DFT (r2SCAN) gives H_i in TiNbB4 (Immm) a binding energy of a single interstitial H atom of -1.99 eV, a ΔV_rel(H_i) of 2.4 Å3 and a total magnetic moment of the cell with one extra H atom relative to the pristine cell of 0.00 μ_B.